Calculated properties

Hf₆ON₂(101̄0) surface (space group #162) by r2SCAN -> γ_surf 2.05 J m-2
Sn₂Ni₂VSc(0001) surface (space group #160), NSP calculation by r2SCAN (remark: may be polar) -> γ_surf 1.53 J m-2
SrP₃(201̄) surface (space group #12) by r2SCAN -> γ_surf 0.54 J m-2
Ac₂GeO₅(013) surface (space group #62) by r2SCAN -> γ_surf 0.99 J m-2
W3Fe3C (space group Fd-3m), (110) surface by r2SCAN -> γ_surf 3.00 J m-2
TiCrLaCaO₆(112̄) surface (space group #4) by r2SCAN+U -> γ_surf 1.42 J m-2
cubic Laves phase W₂Hf(311) surface by r2SCAN -> γ_surf 3.23 J m-2
In2SnTe (space group I-42d), (110) surface by r2SCAN+rVV10 -> γ_surf 0.48 J m-2